Compound; System; Functional; Remark; Result
reaction HCOOH* → CHOH* + O* on Rh(211) precovered with 1.7 hfac per nm²; 1.78 nm² cell, hfac: hexafluoroacetylacetonate; harmonic transition-state theory on rev-vdW-DF2; "this method missed its lab check on clean surfaces' barriers; the search may have missed a lower arrangement of the layer; any barrier to entering the layer is left out"; log10 of the probability of reaction per impinging gas molecule at 300 °C, provided the layer does not block it -4.6
CH3C(O)CHO adsorbed on Cu(111); -; RPBE//rev-vdW-DF2; the same calculation in rev-vdW-DF2 missed its lab check; "adsorption energy (negative values indicate binding) 0.18 eV; formation energy taking CH4(g), H2O(g) and H2(g) as reference states 5.52 eV"